DFT results

r2SCAN predicts that InNaRb2Br4 (space group P2/m) has an electron band mass of 0.62 m_0.

r2SCAN predicts that Mg2YBiO6 (space group R3) has an electron band mass of 0.54 m_0.

PBEsol gives Zn2HgCdS4 (space group P-42m) an electron band mass of 0.11 m_0.

HSE06 gives AlAgTe2 (space group P3m1) an electron band mass of 0.22 m_0.

r2SCAN gives RuNbAs (space group F-43m) an electron band mass of 0.30 m_0.

HSE06 gives Pb6S5Se (space group C2/m) (remark: doubtful) an electron band mass of 0.17 m_0.

rVV10 predicts that AuPS2 (space group Cm) has an electron band mass of 0.29 m_0.

LAK gives SnSr3Li4GeN6 (space group Cm) an electron band mass of 0.32 m_0.